| crystal | system | functional | remark | log10(R_Ru(0001)/R_SiOCH) for uptake at 250 °C | log10(R_Ru(0001)/R_SiOCH) for uptake at 350 °C |
|---|---|---|---|---|---|
| bare Ru(0001) versus methylated amorphous SiO2 (a model of SiOCH), with 2.8 Si-CH3 and 1.4 OH per nm² | initial uptake of bis(ethylcyclopentadienyl)ruthenium after the inhibitor methoxytrimethylsilane (100 Pa; a full layer wherever it stays), precursor at 10 Pa | transition-state theory on rev-vdW-DF2//r²SCAN+rVV10 (no better than guessing on published processes) | this method missed its lab check on sticking probabilities; first steps on ideal surfaces, not a film's selectivity; one patch of a glass that a learned potential made; the slab may have a lower form; this approach missed its lab check on selectivity; uptake on Ru(0001) is rough; uptake on SiOCH may be too high | 6.3 | 4.6 |